[r2SCAN+rVV10] monoclinic BeZnMgS₃ in P2₁: mass density = 2.92 g/cc, energy above the lowest-energy combination of other phases = 42 meV/atom, E_coh = 4.03 eV per atom